Simulation summary

Q: What does r2SCAN meta-GGA give for tetragonal TaAl3 (tantalum trialuminide) in I4/mmm, #139 (D0₂₂ structure, uniaxial compression along [001], other stresses relaxed)?
A: The true compressive stress at 12% compression is 34.3 GPa, the true compressive stress at 14% compression is 35.6 GPa, the true compressive stress at 15% compression is 34.8 GPa and the true compressive stress at 16% compression is 33.7 GPa.